Computed values

Ca3Mg2Cu2As4 (P-3m1) | LDA+SOC (remark: without LO-TO splitting) | highest Γ-point phonon frequency: 311 1/cm
ScHfZr3 (Cm), +2.4% biaxial strain in the (001) plane | r2SCAN | maximum first-shell bond length around hafnium: 3.270 angstrom | lattice strain perpendicular to the (001) planes: -2.425 %
BaCdCO3F2 (P6_3/m) | r2SCAN+D4 | reciprocal of the direction-averaged inverse hole effective mass: 2.447 mₑ
Cs2NaAuO (P4/mmm) | SevenNet-l3i5+D3(BJ) (machine-learned potential) | V/N: 31.5 Å³ per atom
YPt3P (P4mm) | r2SCAN | out-of-plane (c-axis) ρλ product: 16.43 10⁻¹⁶ Ω m²
TiPtSSe3 (Pm), (100) in-plane biaxial strain of +1.5% | rVV10 (remark: without LO-TO splitting) | highest Γ-point phonon frequency: 389 1/cm
AlBAs2 (P-4m2), +0.8% uniaxial strain along [001] | PBEsol on HSE06 bands + spin-orbit coupling (remark: doubtful) | μp (∥ stress, 300 K): 848.9 cm² V⁻¹ s⁻¹
Nb2AlSb3 (P-4m2) | rSCAN | formation energy: -0.34 eV per atom
Ga6AlBi7 (R3m) | r2SCAN (remark: without LO-TO splitting) | highest Γ-point phonon frequency: 290 1/cm
WC-type RuB | optB88-vdW | density of states N(E) averaged over approximately EF ± 0.2 eV: 0.293 states/eV per atom | average vF: 6.342 10⁵ m/s | Drude plasma energy ħω_p averaged over directions: 5.721 eV | Drude plasma frequency for light polarized in the basal plane: 6.529 eV | Drude plasma energy ħω_p along the c axis: 3.599 eV | orientation-averaged ρλ product: 10.42 10⁻¹⁶ Ω m²
BaSr2Ca2Te5 (C2/m) | PBEsol | formation energy: -1.70 eV per atom
NaLiSn2Br6 (R3) | DD-RSH-CAM | theoretical energy gap: 4.48 eV